Simulation summary

The initial uptake of MoCl5 after the inhibitor isopropanol (100 Pa; a layer with a one-molecule gap in each cell wherever it stays) on uncovered W(110) vs. NH₂/NH-terminated amorphous Si₃N₄ (4.3 and 4.3 per nm² respectively) (precursor partial pressure 10 Pa) was studied in transition-state theory on optB88-vdW//r²SCAN+rVV10 (no better than guessing on published processes) (remark: r2SCAN+rVV10 missed its lab check on sticking probabilities; first steps on ideal surfaces, not a film's selectivity; one patch of a glass that a learned potential made; the slab has a lower form; this approach missed its lab check on selectivity; uptake on Si3N4 is rough; uptake on W(110) is rough), where its log10 of the uptake rate on W(110) over that on Si3N4 (250 °C) equals 0.0, its log10 of the uptake rate on W(110) over that on Si3N4 (400 °C) equals 0.0 and its log10 of the uptake rate on W(110) over that on Si3N4 (550 °C) equals 0.4.
monoclinic (P21/c) Hf0.5Zr0.5O2 with Sc on 3.12% of the cation sites and Ta on 3.12% of the cation sites (stress-free, one quasi-random Hf15Zr15ScTaO64 cell) was studied in r²SCAN+rVV10 (remark: not checked against measurements), where its mean optical permittivity equals 4.76.
Within HSE06 ΔSCF on r²SCAN+rVV10 geometries, a C atom (in C7H5O2Ru; bonded to H, 2 C and Ru; one of 5 alike) of the adsorbed product of the step O-H* + RuCpEt(CO)2 → O-Ru(C5H5)(CO)2* + C2H6 on α-cristobalite SiO₂(101) with 4.9 Q³ silanols/nm² (0.61 nm⁻² coverage) (remark: its lab check passed, but had no case like this; the product may have lower forms) is found to have a core-level C 1s binding energy (from the vacuum level of the adsorbate-free surface, calibrated to one measured line) of 291.46 eV.
The reaction Hf(NMe2)4 → HfC8H24N4(H)* (in which the surface's O-H bond parts, with what it took from the surface in brackets; Hf(NMe2)4 = tetrakis(dimethylamido)hafnium) on non-crystalline HfO₂ with 6.7 surface OH groups per square nanometer (surface cell area 1.19 nm²) was studied in optB88-vdW//r²SCAN+rVV10 (remark: r2SCAN+rVV10 missed its lab check on barriers; from a constrained structure, not a true saddle; one patch of a glass that a learned potential made), where its transition-state energy (relative to the separated reactants) equals -2.28 eV.
Within LDA + Kubo-Greenwood on PBEsol geometries, H atoms randomly occupying interstitial sites in aluminium (Fm3̄m, no. 225) (mean over directions with stationary atoms, 5.8 defects for every 100 sites of the host lattice) (remark: not checked against measurements) is found to have a residual resistivity of 4.1 μΩ cm and a residual resistivity per defect concentration of 0.71 μΩ cm per % of sites.
SiCl₄(ads) on NiSi(111) with Ni/Si termination was studied in detailed balance with unit sticking on r²SCAN+rVV10//rev-vdW-DF2 (remark: the same calculation in rev-vdW-DF2 missed its lab check on binding energies), where its log10 of the desorption rate constant in s⁻¹ (200 °C) equals 11.7, its log10 of the desorption rate constant in s⁻¹ (300 °C) equals 12.3 and its log10 of the desorption rate constant in s⁻¹ (400 °C) equals 12.7.
Within r²SCAN+rVV10, Mo on Te's site beside a vacancy of Te across the layer in free-standing monolayer 2H-MoTe2 (remark: such values missed their lab check) is found to have a transition level above valence band (0/-1) of 0.92 eV, a transition level below conduction band (0/-1) of 0.26 eV, a transition level relative to the vacuum level (0/-1) of -4.16 eV, a transition level above valence band (-1/-2) of 1.34 eV, a transition level below conduction band (-1/-2) of -0.17 eV and a transition level relative to the vacuum level (-1/-2) of -3.73 eV.
aluminum–germanium co-doped tetragonal Hf₀.₅Zr₀.₅O₂ (P42/nmc), on 6.25% and 3.12% of cation sites respectively, with 1.56% of O sites vacant as compensation (cell and ions relaxed to zero stress, single Zr₁₅Hf₁₄Al₂GeO₆₃ SQS cell) was studied in r²SCAN (remark: not checked against measurements; the tetragonal cell is distorted, and is tetragonal only on average), where its mean optical permittivity equals 4.73.